crystal & symmetry & system & theory & T$_{c}$ (anisotropic Eliashberg, r2SCAN, any SOC correction included) [K] \\
\hline
BaRh$_{2}$Zn$_{3}$ & Cmcm & - & anisotropic Eliashberg theory in r2SCAN & 0.3 \\
Sc$_{6}$Ru$_{5}$ & Immm & - & anisotropic Eliashberg theory in r2SCAN & 0.0 \\
Mg$_{2}$ZrN$_{2}$ & P$\bar{3}$m1 & - & anisotropic Eliashberg theory in r2SCAN & 0.3 \\
LaMg$_{3}$Rh & P2$_{1}$/m & - & anisotropic Eliashberg theory in r2SCAN & 0.2 \\
Ni$_{4}$CuAl$_{3}$ & P4/mmm & - & anisotropic Eliashberg theory in r2SCAN & 0.0 \\
Sc$_{4}$AsS$_{3}$ & R$\bar{3}$m & spin-orbit: if heavy & anisotropic Eliashberg theory in r2SCAN & 2.9 \\
La$_{12}$Ni$_{6}$Zn & Im$\bar{3}$ & - & anisotropic Eliashberg theory in r2SCAN & 4.6 \\
Sc3CuGe3 & C2/m & - & anisotropic Eliashberg theory in r2SCAN & 0.0 \\
SrCaZn$_{3}$ & Cmcm & - & anisotropic Eliashberg theory in r2SCAN & 1.0 \\
Ga4Se3S2 & C2/m & - & anisotropic Eliashberg theory in r2SCAN & 2.0 \\
La$_{6}$Rh$_{2}$Ag & P$\bar{3}$1m & - & anisotropic Eliashberg theory in r2SCAN & 3.0 \\
Ca$_{2}$N & R$\bar{3}$m & - & anisotropic Eliashberg theory in r2SCAN & 0.0 \\
Sr$_{2}$CuGeSi$_{2}$ & Fmmm & - & anisotropic Eliashberg theory in r2SCAN & 0.0 \\
Sr$_{2}$CuGa & Amm2 & spin-orbit: if heavy & anisotropic Eliashberg theory in r2SCAN & 0.5 \\
Sc3PdGa3 & Cmcm & spin-orbit: if heavy & anisotropic Eliashberg theory in r2SCAN & 2.8 \\
Sr$_{4}$In$_{3}$ & R$\bar{3}$ & - & anisotropic Eliashberg theory in r2SCAN & 0.9 \\
CaPd$_{4}$P$_{2}$ & P4$_{2}$/mnm & - & anisotropic Eliashberg theory in r2SCAN & 1.7 \\
Ti$_{2}$Nb$_{2}$C$_{3}$ & C2/m & - & anisotropic Eliashberg theory in r2SCAN & 0.1 \\
Y$_{4}$ZnS$_{3}$ & R$\bar{3}$m & spin-orbit: if heavy & anisotropic Eliashberg theory in r2SCAN & 1.9 \\
Ca$_{3}$Pd$_{4}$Ge$_{4}$ & Immm & - & anisotropic Eliashberg theory in r2SCAN & 0.6 \\
Ti$_{3}$CAs & Cmcm & - & anisotropic Eliashberg theory in r2SCAN & 0.0 \\
Ba$_{2}$Mg & I4/mmm & - & anisotropic Eliashberg theory in r2SCAN & 0.0 \\
Ru5CuAl6 & P-3m1 & spin-orbit: if heavy & anisotropic Eliashberg theory in r2SCAN & 0.0 \\
Ho$_{4}$BS$_{3}$ & Cmmm & - & anisotropic Eliashberg theory in r2SCAN & 0.0 \\